Simulation summary

gas-phase dissociation Zn(OH)(acac)⁺ → Zn(acac)⁺ + OH, acac: acetylacetonato
functional: ωB97M-V//ωB97X-D3(BJ)
remark: not checked against measurements
dissociation energy D_0: 2.41 eV

TiBr4 adsorbed on bare Rh(111), coverage 1.01 per nm², intact
functional: r²SCAN+rVV10
remark: this method missed its lab check; partly dissociated, with a bond stretched by over 18%
adsorption energy (negative if bound): -3.88 eV

Ga3≡N• dangling bond near the SiO2/polar Al0.25Ga0.75N interfaces, 0.9 Å into the Al0.25Ga0.75N from interface 2, the N face, (000-1), of Al0.25Ga0.75N against SiO2, total charge +1, reaction: N-H + H on an anion → bare N + H2
functional: hybrid DFT (HSE06)
remark: one path at one site in one model; a lower spin state wasn't relaxed; not checked against measurements
transition state energy (E_TS) with respect to the isolated neutral DB, gaseous H2 and a hole at the Al0.25Ga0.75N valence band edge: 0.34 eV

amorphous-phase InGaZnO4, O atom (bonded to 1 In, 2 Ga and 1 Zn; 3.96 Å from the defect) at interstitial H (charge -1; as H on metal; nearest metals Zn at 1.7 Å, Ga at 1.9 Å, In at 3.0 Å, In at 3.3 Å and Zn at 3.4 Å)
functional: DFT (r2SCAN)
remark: such values missed their lab check; a learned potential made the glass; usually not the lowest form at this charge
¹⁷O quadrupole coupling C_Q (eQV_zz/h): -2.59 MHz
asymmetry parameter of the nuclear quadrupole interaction: 0.68

lanthanum-doped wurtzite GaN (33.3% of cation sites), (0001) growth plane, -2% biaxial strain, one quasi-random Ga32La16N48 simulation cell, free of domain walls
functional: DFT (r2SCAN)
remark: the same calculation in r2SCAN+rVV10 missed its lab check; functionals disagree widely
d33,f (clamped film, out-of-plane): 0.77 pm/V

DEA reaction of an isolated Ni(C2H4) molecule yielding Ni⁻ and neutral C2H4
functional: r²SCAN-D4//ωB97X-D3(BJ)
remark: not checked against measurements
thermodynamic threshold energy at 0 K: 0.57 eV

gas-phase electron-impact dissociative ionization GaCl(OH2) + e⁻ → H2O⁺ + GaCl + 2e⁻
functional: r²SCAN-D4//ωB97X-D3(BJ)
remark: not checked against measurements
thermodynamic threshold energy at 0 K: 12.68 eV

F_O defect in a-Ga-Zn-O (Ga/Zn = 2/1), charge -1, as a fluoride ion, with two electrons trapped near it, with F bonded to Ga at 1.95 Å, Ga at 2.16 Å, Ga at 2.23 Å
functional: DFT (r2SCAN)
remark: a learned potential made the glass
largest harmonic vibrational wavenumber with only the defect atoms free to move: 406 cm⁻¹
net charge on that F (Bader partitioning): -0.81 e